r2SCAN meta-GGA gives tetragonal LiAlO2 (I-42d) a modulus of rigidity (G) of 60 GPa and an E-modulus of 150 GPa.
r2SCAN meta-GGA predicts that monoclinic KNaCa2W2Re2O16 (P2) has a modulus of rigidity (G) of 24 GPa and an E-modulus of 61 GPa.
r²SCAN+rVV10 predicts that rhombohedral Ta3C2 (R-3m) has a modulus of rigidity (G) of 181 GPa and an E-modulus of 451 GPa.
DFT-LDA gives cubic LuPtSn (F-43m) a modulus of rigidity (G) of 41 GPa and an E-modulus of 110 GPa.
r2SCAN meta-GGA predicts that orthorhombic CuNbW2Te6 (Cmc21) has a modulus of rigidity (G) of 35 GPa and an E-modulus of 87 GPa.
r²SCAN+rVV10 predicts that cubic Ba3Nb4O12 (Im-3m) has a modulus of rigidity (G) of 117 GPa and an E-modulus of 292 GPa.
r2SCAN meta-GGA predicts that cubic La6MgIn (Fm-3m) has a modulus of rigidity (G) of 21 GPa and an E-modulus of 52 GPa.
r²SCAN+U predicts that triclinic Mg13Ni10O24 (P-1) has a modulus of rigidity (G) of 113 GPa and an E-modulus of 279 GPa.
r2SCAN meta-GGA predicts that monoclinic LaCu2O4 (C2/m) has a modulus of rigidity (G) of 44 GPa and an E-modulus of 114 GPa.
r²SCAN+rVV10 predicts that rhombohedral K2Cu3O2Cl (R-3m) has a modulus of rigidity (G) of 11 GPa and an E-modulus of 28 GPa.
r²SCAN+rVV10 gives tetragonal AgGaSiTe4 (I-4) a modulus of rigidity (G) of 16 GPa and an E-modulus of 41 GPa.
r2SCAN meta-GGA predicts that orthorhombic Na3AlAs2 (Ibam) has a modulus of rigidity (G) of 15 GPa and an E-modulus of 38 GPa.
r²SCAN+rVV10 gives LiSiB6 (Imma) a modulus of rigidity (G) of 148 GPa and an E-modulus of 341 GPa.
r2SCAN meta-GGA gives orthorhombic ReMn2CuSi5 (Imm2) a modulus of rigidity (G) of 160 GPa and an E-modulus of 389 GPa.
r²SCAN+rVV10 gives cubic SnBi (Fm-3m) a modulus of rigidity (G) of 25 GPa and an E-modulus of 64 GPa.
r²SCAN+rVV10 predicts that monoclinic Sn2TeSe (P21/c) has a modulus of rigidity (G) of 17 GPa and an E-modulus of 42 GPa.
r²SCAN+rVV10 gives tetragonal AgAl2AsTe2 (I-4m2) a modulus of rigidity (G) of 21 GPa and an E-modulus of 57 GPa.
r2SCAN meta-GGA gives HgAl2GeSb4 (I-42m) a modulus of rigidity (G) of 28 GPa and an E-modulus of 72 GPa.
r²SCAN+U predicts that orthorhombic CuTcO4 (Cmcm) has a modulus of rigidity (G) of 18 GPa and an E-modulus of 47 GPa.
r2SCAN meta-GGA predicts that cubic perovskite SrNbO3 has a modulus of rigidity (G) of 90 GPa and an E-modulus of 234 GPa.
r²SCAN+rVV10 predicts that TlSe-type TlInS2 (I4/mcm) has a modulus of rigidity (G) of 16 GPa and an E-modulus of 43 GPa.
r²SCAN+U predicts that trigonal Ni4V2O9 (P-3c1) has a modulus of rigidity (G) of 73 GPa and an E-modulus of 194 GPa.
r2SCAN meta-GGA predicts that Y2O2Te (C2/c) has a modulus of rigidity (G) of 32 GPa and an E-modulus of 82 GPa.
r²SCAN+U predicts that monoclinic Pr4Cu4O11 (P2/m) has a modulus of rigidity (G) of 59 GPa and an E-modulus of 157 GPa.